With BLYP, we obtain for Ca2O7Si2Zn [P-421m, no. 113] (remark: of the electrons alone, at long wavelengths) a real part of the refractive index of 1.72 and a Δn of 0.00966. Experimentally, it has a refractive index of 1.67 (hardystonite, at 589 nm, in the basal plane).